{"formula": "Mn2SSe", "sg": "C222", "xc": "PBEsol", "highest spin moment of any atom [μB]": 3.934}